Pd7GaAs2Te2 (I4/mmm)
functional: r²SCAN+SOC
density of states N(E) averaged over approximately EF ± 0.4 eV: 0.325 states/eV per atom

Cu3AsS4 (#121), substitutional Sn impurity at the S site, 1 in 16
functional: DFT-r2SCAN
density of states N(E) averaged over approximately EF ± 0.4 eV: 0.265 states/eV per atom

Nb6Al7 (R-3m)
functional: DFT-PBEsol
density of states N(E) averaged over approximately EF ± 0.4 eV: 0.593 states/eV per atom

Hf2TaS4Se2 (#156), substitutional Y impurity at the Ta site, 1 in 4
functional: HSEsol
density of states N(E) averaged over approximately EF ± 0.4 eV: 0.154 states/eV per atom